At the DFT (PBEsol) level, orthorhombic Co3Ag3Sn2 in No. 25 shows a mean atomic volume of 15.4 Å3/atom.